According to r²SCAN+rVV10 with HSE06 band edges, Ir(111) on SrO(001) (rock salt structure) has an electron barrier of 2.94 eV. According to HSE06+SOC, the junction between GaAs$_{1-x}$Sb$_x$ (x = 0.375) and AlAs$_{1-x}$P$_x$ (x = 0.4375), pseudomorphic on GaAs(001) has an electron barrier from the first layer into the second of -0.243 eV, a hole barrier from the first layer into the second of 1.297 eV, a theoretical first layer's gap of 0.859 eV and a theoretical second layer's gap of 1.914 eV.